Simulation summary

## 3C-SiC (space group F-43m), Ca on C's site, charge +3, 1 unpaired electron, Ca relaxed off the site
HSE06 (partly with r2SCAN force constants) + T-matrix results
remark: not checked against measurements; the defect's scattering is probably a little low; a weak resonance can come from the cell's size; leaves out scattering by the defect's spin or reorientation; from a small supercell, whose images affect the defect strongly
resonance frequency for phonon scattering: 2.6 THz